CaLa2CoO6 (space group R-3), start: r²SCAN; G0W0@r²SCAN; QP gap E_g from r2SCAN-based G0W0: 1.49 eV; spin-conserving E_g^dir (G0W0/r²SCAN): 1.54 eV; spin splitting of the conduction band edge (r2SCAN+G0W0): 1.19 eV; quasiparticle spin splitting of the VB edge in r²SCAN-based G_0W_0: 0.63 eV
orthorhombic magnesium vanadium oxide (MgVO3) (space group No. 63), start: r²SCAN; G0W0@r²SCAN; QP gap E_g from r2SCAN-based G0W0: 3.59 eV; spin-conserving E_g^dir (G0W0/r²SCAN): 3.60 eV; spin splitting of the conduction band edge (r2SCAN+G0W0): 0.00 eV; quasiparticle spin splitting of the VB edge in r²SCAN-based G_0W_0: 0.00 eV